First-principles data

At the RPBE//rev-vdW-DF2 level, MoF* + H* → Mo* + HF* on an Si-terminated tetragonal-phase MoSi$_2$(112) slab (remark: the saddle is only one stage's, and another may be higher; DFT didn't follow the whole path; the top lies below the separated reactants or products) shows an activation energy relative to the separately adsorbed reactants of 1.99 eV.
At the LAK on r2SCAN geometries level, an In atom (bonded to 6 O at 2.17 to 2.34 Å) in amorphous In-Ga-Zn oxide (In:Ga:Zn = 5:1:3) (defect-free, quenched sample 4) (remark: such values missed their lab check, which had only other elements; a learned potential made the glass) shows a ¹¹⁵In quadrupolar coupling constant C_Q of 105 MHz.